Crystal, Space group, Functional, Enthalpy of formation [eV per atom]
Na18LiMg17RhBi17, No. 6, r²SCAN+rVV10, -0.47